{"formula": "amorphous InGaZnO4 of low density (4.75 g/cm³)", "case": "O atom (neighbours Ga at 1.85 Å (which has 4 O), Zn at 1.90 Å (4 O), Zn at 1.94 Å (4 O); 2.35 Å from the defect) at interstitial H (charge 0; as H on metal; nearest metals Zn at 1.8 Å, Zn at 1.8 Å, In at 2.7 Å, Ga at 2.9 Å and In at 3.1 Å)", "xc": "LAK on r2SCAN geometries", "remark": "a learned potential made the glass; the structure isn't a minimum in HSE06; this form is never the stable one in HSE06", "¹⁷O isotropic hyperfine coupling constant [MHz]": -53.3, "oxygen-17 principal hyperfine parameter A of smallest magnitude [MHz]": -33.5, "principal ¹⁷O hyperfine coupling constant of intermediate magnitude [MHz]": -33.9, "largest-magnitude principal value of the ¹⁷O hyperfine tensor [MHz]": -92.5}